hybrid DFT (HSE06) run on m-hafnium(IV) oxide, Nb–H defect pair (Nb_Hf–H_i), net magnetization 1 μB (q = -1), 2 μB (q = -2), metastable geometry for q = -1 (remark: the pair isn't bound at some charges; the host also self-traps holes; such energies were too low in their lab check) finished: vertical emission energy if radiative (hole capture at charge -2) = 3.77 eV, vertical photoionization energy (hole release from charge -1) = 5.70 eV
r²SCAN on HSE06 geometries run on wurtzite aluminium nitride (P63mc, hexagonal), Ti–Zn defect pair (Ti_Al–Zn_Al), charge -1, spin 1/2, about Cs symmetry, nucleus: Zn with 4 N at 2.00 to 2.05 Å, part of the defect, 2.95 Å from the atom with the most spin (remark: the isotropic part lacks core polarization) finished: isotropic ⁶⁷Zn hyperfine coupling a = -0.53 MHz, axial ⁶⁷Zn hyperfine coupling b (A∥ = a + 2b) = -0.36 MHz
DFT-PBEsol run on hydroxylated (101) face of α-cristobalite SiO2 with 4.9 OH nm⁻² present as single silanols, band of the symmetric C-H stretch of CH3 bonded to In (2 modes per cell) at the reacting site after the step O-SiMe3* + InMe3 → O-InMe2* + SiMe4 (earlier: SiMe3(NMe2) binds at O-H and loses NMe2 as HNMe2), simulation cell of 1.6 nm² (remark: such values missed their lab check in r2SCAN+rVV10; another conformer than in r2SCAN+rVV10; the product may have lower forms) finished: harmonic wavenumber (intensity-weighted mean) = 2967 cm-1
r²SCAN+rVV10 run on bare w-ZnO(10-10), surface Zn atom (bonded to 3 O, and to O of the adsorbate; 0.1 Å above the adsorbate-free surface's top heavy atom) beside reacted MoO2Cl2 (split into ClMoO2 (on O and Zn) and Cl (on Zn)), surface concentration Γ = 0.75 nm⁻² (remark: other products may be lower) finished: shortest bond length Zn-O = 1.97 Å, longest bond length Zn-O = 2.01 Å, bond length Zn-O (to the adsorbate) = 1.89 Å
TASK run on oxygen-vacancy–sulfur complex near the interface of an amorphous HfO2 film on amorphous In2O3, at a depth of 2.4 Å in amorphous In2O3 from interface 1 (remark: one site in one model; a metastable level in HSE06; the glass itself may hold the carrier; the passivant doesn't stay bonded at the defect; a nearby site is lower; a lower state of another sort isn't counted; includes a wider rearrangement of the stack; the same calculation in HSE06 missed its lab check) finished: transition level above valence band of amorphous In2O3 (+6/+5) = 1.55 eV
CCSD(T)//ωB97X-D3(BJ) run on gas-phase dissociative electron attachment e⁻ + SnMe3(SMe) → SnMe2(SMe) + CH3⁻ (remark: not checked against measurements) finished: thermochemical threshold energy at 0 K = 2.86 eV
hybrid DFT (HSE06) run on wurtzite gallium mononitride (P63mc, hexagonal), substitutional Re on the Ga site, charge +3, spin 1/2, about Cs symmetry, nucleus: Ga with 4 N at 1.91 to 2.05 Å, 3.28 Å from the atom with the most spin, mean of 4 alike (remark: the isotropic part lacks core polarization) finished: principal ⁶⁹Ga hyperfine value (smallest in size) = 46.4 MHz, principal ⁶⁹Ga hyperfine value (middle in size) = 46.8 MHz, principal ⁶⁹Ga hyperfine value (largest in size) = 64.2 MHz
RPBE//r²SCAN+rVV10 run on H-covered 4H-SiC(11-20), reaction CH4(g) + H* → CH3* + H2(g) (exchange with a surface group; the two bonds swap partners) at a surface Si atom, 1.07 nm² cell (remark: not checked against measurements) finished: activation barrier (from the adsorbed state) = 3.71 eV, transition-state energy (relative to the separated reactants) = 3.78 eV, reverse barrier (from the adsorbed products) = 3.12 eV, overall barrier (largest rise from any state to a later one, desorption included) = 3.78 eV
CCSD(T)//ωB97X-D3(BJ) run on gas-phase dissociative electron attachment e⁻ + Ir(NMe2)2 → Ir(NMe2)⁻ + NMe2 (remark: not checked against measurements) finished: thermochemical threshold energy at 0 K = 2.58 eV
PBEsol on r²SCAN+rVV10 geometries run on T-phase (P4mm) PbZr0.5Ti0.5O3 (001) layer between two grounded V (001) contacts, 16 cation planes thick, ending in (Zr,Ti)O2 below and PbO above, ordered alloy, bcc V strained to fit the film, single domain, at the top electrode (remark: the same calculation in r2SCAN+rVV10 missed its lab check; the electrode is strained by up to 5.3%; a band edge is near the Fermi level in r2SCAN+rVV10, so carriers may spill into the film; an interface reacted; carriers spilled into the film in r2SCAN+rVV10, so barriers and fields reflect a pinned band edge, not the interface; includes any change in the interface's bonding) finished: change in the electron barrier on polarization switching (pointing away from the electrode minus toward it) = 0.53 eV
RPBE//rev-vdW-DF2 run on the reaction Ir(CH2CHCHCH2)(Cp)* → Ir(CH2CHCHCH2)* + (Cp)* on Ir(100) (remark: this method puts whole depositions too far uphill) finished: reaction energy (each species adsorbed separately) = -3.63 eV
r²SCAN + one-dimensional multiphonon theory with HSE06 coupling run on zinc-blende gallium(III) antimonide (F-43m, cubic), substitutional Ti on the Ga site, total magnetization (μB): 1 for q = 0, 2 for q = -1 (remark: other routes probably dominate; such values missed their lab check badly, and real capture can be far faster) finished: direct multiphonon capture cross-section at 300 K (electron capture at charge 0) = 4.5e-18 cm²